Crystal & Symmetry & Method & Remark & Energy relative to the composition-weighted average of NaCl and NaH in their Fm$\bar{3}$m forms [meV atom⁻¹] \\
\hline
Na$_{4}$HCl$_{3}$ & #221 & rSCAN & doubtful: it includes the strain energy of another functional's geometry & 42.29 \\